Calculated properties

rigid-ion Morse (force field) run on B1 zinc(II) oxide finished: polycrystalline longitudinal elastic wave velocity vl = 6.784 km/s, S-wave velocity of the polycrystalline material = 3.912 km/s, elastic Debye temperature θD = 620.4 K [experiment: ZnO (P63mc): longitudinal speed of sound = 6.37 km/s (303 K), transverse speed of sound = 2.84 km/s (293 K); ZnO (wurtzite, P63mc): Debye temperature = 400 K (300 K)]
PET-OMAD-S (machine-learned potential) run on Ge5C3 [P-43m] finished: polycrystalline longitudinal elastic wave velocity vl = 6.553 km/s, S-wave velocity of the polycrystalline material = 3.881 km/s, elastic Debye temperature θD = 527.0 K
PBE run on B1 sodium fluoride finished: polycrystalline longitudinal elastic wave velocity vl = 5.614 km/s, S-wave velocity of the polycrystalline material = 3.304 km/s, elastic Debye temperature θD = 464.4 K [experiment: longitudinal speed of sound = 5.66 km/s (rock salt, polycrystal), transverse speed of sound = 3.323 km/s (NaCl structure, polycrystal, derived from elastic constants and density, VRH average), Debye temperature = 492 K (cubic, single crystal)]
PET-OMat-S (machine-learned potential) run on beta-HgS [F-43m] finished: polycrystalline longitudinal elastic wave velocity vl = 3.127 km/s, S-wave velocity of the polycrystalline material = 1.555 km/s, elastic Debye temperature θD = 173.2 K [experiment: HgS (cinnabar, P3121): longitudinal speed of sound = 2.4 km/s, transverse speed of sound = 1.27 km/s; HgS (phase not stated): Debye temperature = 152 K (calorimetric, extrapolated to 0 K)]
r2SCAN+D4 run on gamma-CuBr [F-43m] finished: polycrystalline longitudinal elastic wave velocity vl = 3.531 km/s, S-wave velocity of the polycrystalline material = 1.431 km/s, elastic Debye temperature θD = 171.4 K [experiment: longitudinal speed of sound = 3.33 km/s (single crystal, low temperature, resonant Brillouin scattering), Debye temperature = 207 K (300 K)]
PBE run on Ca3GeS [Pm-3m] (remark: doubtful: differences from other cells or methods may come from unequal k-meshes, smearings or other settings) finished: polycrystalline longitudinal elastic wave velocity vl = 5.364 km/s, S-wave velocity of the polycrystalline material = 3.231 km/s, elastic Debye temperature θD = 346.1 K
PBEsol+D3(BJ) run on zinc-blende cadmium(II) sulfide finished: polycrystalline longitudinal elastic wave velocity vl = 4.270 km/s, S-wave velocity of the polycrystalline material = 1.823 km/s, elastic Debye temperature θD = 212.0 K [experiment: CdS (P63mc): longitudinal speed of sound = 4.5 km/s (single crystal, 300 K, piezoelectrically active mode), transverse speed of sound = 1.8 km/s (300 K); CdS (hexagonal, P63mc): Debye temperature = 215 K]
r2SCAN run on Al2Ga2SbAs3 [Cmm2] finished: polycrystalline longitudinal elastic wave velocity vl = 5.191 km/s, S-wave velocity of the polycrystalline material = 3.019 km/s, elastic Debye temperature θD = 344.0 K
PBE run on Na3AgLi4S4 [P-43m] finished: polycrystalline longitudinal elastic wave velocity vl = 4.845 km/s, S-wave velocity of the polycrystalline material = 2.389 km/s, elastic Debye temperature θD = 297.1 K
PET-MAD-S 1.6 (machine-learned potential) run on SnGeSi10 [Pm] finished: polycrystalline longitudinal elastic wave velocity vl = 6.938 km/s, S-wave velocity of the polycrystalline material = 4.036 km/s, elastic Debye temperature θD = 480.1 K
PET-OMat-S (machine-learned potential) run on ordered In0.2Al0.2Ga0.6Sb [Pm] finished: polycrystalline longitudinal elastic wave velocity vl = 3.821 km/s, S-wave velocity of the polycrystalline material = 2.204 km/s, elastic Debye temperature θD = 231.1 K
PET-MAD-S 1.6 (machine-learned potential) run on face-centered cubic platinum finished: polycrystalline longitudinal elastic wave velocity vl = 3.473 km/s, S-wave velocity of the polycrystalline material = 1.175 km/s, elastic Debye temperature θD = 159.8 K [experiment: longitudinal speed of sound = 3.96 km/s (polycrystal, 293 K), transverse speed of sound = 1730 m/s (293 K), Debye temperature = 240 K (low-temperature value)]